DFT results

r²SCAN+rVV10 gives aniline adsorbed on a-SiO2 (F coverage: 4.1 nm⁻²) (in-plane cell area 1.45 nm²) (remark: one patch of a glass that a learned potential made; the slab has a lower form) a nearest-neighbour distance from the molecule's H to surface F of 2.26 Å and a net Bader charge of the adsorbed molecule of 0.04 e.